Computed values

Calculations on the extrinsic Frank partial in GaAs [F-43m] (Burgers vector 1/3⟨111⟩, line along ⟨110⟩, fault plane (111), core structure: 5/7 ring, with every atom fourfold, dipole array with cores 20 Å apart) with HSE06 on r2SCAN geometries (remark: this method missed its lab check; the cell has little or no gap, so it may not be converged; bands overlap or are partly filled) yield a highest filled level above the bulk valence band (over both cores, with a bulk gap of 1.36 eV) of 0.67 eV and a lowest empty level above the bulk valence band (over both cores, with a bulk gap of 1.36 eV) of 0.67 eV. Calculations on an In atom (bonded to 5 O; 3.50 Å from the defect) at an O vacancy holding two H (charge 0; as two H on metals; the missing O was bonded to 2 In and 2 Zn; nearest metals Zn at 2.0 Å, In at 2.1 Å, In at 2.2 Å, Zn at 2.5 Å and Zn at 3.4 Å) in amorphous InGaZnO_x (In/Ga/Zn molar ratio 2/1/1) with DFT-r2SCAN (remark: such values missed their lab check, which had only other elements; a learned potential made the glass; the sign means little, as η is near 1) yield a quadrupole coupling C_Q of ¹¹⁵In of -163 MHz and a field-gradient asymmetry η of 0.93. With DFT-r2SCAN, we obtain for interstitial H in amorphous In-W-O with an In/W atomic ratio of 14/1 (charge -1, with H bonded to In at 1.72 Å, In at 2.42 Å, and 2.17 Å from the nearest O) (remark: a learned potential made the glass; this method's wavenumbers just missed their lab check) a highest harmonic wavenumber of H of 1765 cm-1 and a Bader charge of H of -0.30 e. Calculations on MoO adsorbed on Mo(110) with an C precoverage of 7.1 nm⁻² (1.12 nm² cell) with rev-vdW-DF2 (remark: the surface itself rearranges; the layer rearranges into a higher form than its reference, and a lower one may exist; the layer has a lower arrangement that the search missed; the search may have missed a lower arrangement of the layer; may include a further rebuilding of the surface) yield a net Bader charge on the adsorbate of 0.11 e, a work function change on adsorption of -0.62 eV and a highest harmonic wavenumber of the adsorbate of 535 cm-1. With LAK on r2SCAN geometries, we obtain for a Zn atom (bonded to 4 O; 3.85 Å from the defect) at an O vacancy holding two H (charge +2; as one H on metal and a hydroxyl; the missing O was bonded to 1 In and 3 Zn; nearest metals Zn at 2.0 Å, Zn at 2.0 Å, In at 2.1 Å, Zn at 2.4 Å and Zn at 3.6 Å) in amorphous InGaZnO_x (In/Ga/Zn molar ratio 1/1/2) (remark: such values missed their lab check; a learned potential made the glass) a quadrupole coupling C_Q of ⁶⁷Zn of 25.9 MHz. With ωB97M-V without VV10//ωB97X-D3(BJ), we obtain for gaseous SiHBr (name: bromosilylene) a dipole moment of 1.14 D and a mean static electronic polarizability of 8.11 Å³. Calculations on vanadium substituting for zinc in ZnInGaO4 [R3m] (ordered model, charge +3, no free-carrier scattering, 1e20 defects/cm³) with PBEsol (partly with r2SCAN force constants) + T-matrix and Boltzmann transport (remark: the same calculation in r2SCAN missed its lab check on dopants that give free carriers; the defect's scattering is probably a little low; the real, disordered material conducts heat much less well) yield a mean phonon-defect scattering rate (0.5 THz) of 0.097 ns⁻¹, a mean phonon-defect scattering rate (1 THz) of 1.7 ns⁻¹, a mean phonon-defect scattering rate (1.5 THz) of 12 ns⁻¹, a mean phonon-defect scattering rate (2 THz) of 140 ns⁻¹, a mean phonon-defect scattering rate (3 THz) of 76 ns⁻¹ and a mean phonon-defect scattering rate (4 THz) of 110 ns⁻¹. With HSE06-D3(BJ)//r2SCAN+rVV10, we obtain for the reaction Hf* + 4 F* + CH3CN(g) → Hf vacancy + HfF4(CH3CN)(g) at a top Hf atom (originally bonded to 6 F) on HfF4(100) (1.52 nm² cell) (remark: not checked against measurements) an overall reaction energy per atom removed of 2.44 eV. With DFT-PBEsol, we obtain for wurtzite AlN co-doped with Zn (16.7% of cation sites) and Zr (16.7% of cation sites) ((0001) film at +2% biaxial strain, one quasi-random Al32Zn8Zr8N48 cell) (remark: the same calculation in r2SCAN+rVV10 missed its lab check) an electromechanical coupling kt² of 21.8 %. Calculations on the reaction Ga* + 3 F* + H(Me2amd)(g) → Ga vacancy + GaF2(Me2amd)(g) + HF(g) (Me2amd = N,N'-dimethylacetamidinate) at a top Ga atom (originally bonded to 5 F) on GaF3(01-12) at its fivefold site (2.01 nm² cell) with rev-vdW-DF2//r2SCAN+rVV10 (remark: r2SCAN+rVV10 missed its lab check on which materials etch) yield an overall reaction energy per atom removed of 3.06 eV. With HSE06-D3(BJ)//r2SCAN+rVV10, we obtain for the reaction C3H9Si* + NH3 → C3H11NSi + H* at a full inhibitor layer of (dimethylamino)trimethylsilane (bound by SiMe3(NMe2) + H* → SiC3H9* + C2H7N; 0.7 per nm²) on methylated a-SiO2 (SiOCH model) with 2.8 Si-CH3 and 1.4 OH per nm² (1.45 nm² cell) (remark: r2SCAN+rVV10 missed its lab check on layers' densities and losses; one patch of a glass that a learned potential made; the slab may have a lower form) an activation barrier (from the adsorbed state) of 1.47 eV, a transition-state energy (relative to the separated reactants) of 1.10 eV, a reaction energy (from the separated reactants to the adsorbed products) of 0.15 eV, a reaction energy (from the separated reactants to the separated products) of 1.10 eV and a desorption energy of the gaseous product of 0.95 eV. Calculations on S on Ge's site next to interstitial O in diamond-cubic Ge [Fd-3m] (at the measured lattice, charge +2, atom: Ge with 1 O at 1.76 Å, 2 Ge at 2.44 Å and 1 S at 2.45 Å, 1.8 Å from the defect) with HSE06 ΔSCF on r2SCAN geometries (remark: such values missed their lab check; one k-point can split like atoms by about 0.3 eV; it made Ge-O's shifts about four times too small) yield a core-level Ge 2p binding-energy shift (relative to the perfect crystal) of 1.45 eV.